Computed values

Formula  System  Theory  Remark  Result
interstitial H in non-crystalline Ga-Zn oxide of metal ratio Ga:Zn = 1:1  162-atom sample no. 1  r2SCAN + transition-state theory  a learned potential made the glass; the activation energy is too high, to judge by measurements  log10 D_0 (cm²/s), q = +1, 100–400 °C -1.1
interstitial H in a non-crystalline In-Ga-Zn mixed oxide (In:Ga:Zn = 1:1:2 by moles of metal)  162-atom sample no. 4  DD-PBE0 + transition-state theory with r2SCAN prefactors  a learned potential made the glass; the activation energy is too high, to judge by measurements  log10 D_0 (cm²/s), q = +1, 100–400 °C -1.7
V_O defect in amorphous In-Ga-Zn oxide, In/Ga/Zn = 4/2/3  168-atom sample no. 2  HISS + transition-state theory with r2SCAN prefactors  a learned potential made the glass; not checked against measurements  log10 D_0 (cm²/s), q = +2, 100–400 °C -0.9
V_O defect in amorphous In-Ga-Zn oxide, In/Ga/Zn = 3/1/2  168-atom sample no. 6  DD-PBE0 + transition-state theory with r2SCAN prefactors  a learned potential made the glass; not checked against measurements; corrected for the glass's own relaxation; a lower path may be missing  log10 D_0 (cm²/s), q = +2, 100–400 °C -0.5
interstitial H in a non-crystalline In-Ga-Zn mixed oxide (In:Ga:Zn = 2:1:2 by moles of metal)  161-atom sample no. 5  HISS + transition-state theory with r2SCAN prefactors  a learned potential made the glass; the activation energy is too high, to judge by measurements  log10 D_0 (cm²/s), q = +1, 100–400 °C -1.3
oxygen vacancy (V_O) in low-density amorphous InGaZnO4 (ρ = 4.75 g/cm³)  168-atom sample no. 5  HSE06 (relaxed in HSE06) + transition-state theory with r2SCAN prefactors  a learned potential made the glass; not checked against measurements; corrected for the glass's own relaxation  log10 D_0 (cm²/s), q = +2, 100–400 °C -1.4
interstitial H in a non-crystalline In-Ga-Zn mixed oxide (In:Ga:Zn = 1:2:1 by moles of metal)  171-atom sample no. 5  HSE06 (relaxed in HSE06) + transition-state theory with r2SCAN prefactors  a learned potential made the glass; the activation energy is too high, to judge by measurements; the highest saddle's energy is only estimated  log10 D_0 (cm²/s), q = +1, 100–400 °C -1.5
oxygen vacancy (V_O) in amorphous indium gallium oxide with In:Ga = 3:1  180-atom sample no. 2  DD-PBE0 + transition-state theory with r2SCAN prefactors  a learned potential made the glass; not checked against measurements  log10 D_0 (cm²/s), q = +2, 100–400 °C -0.5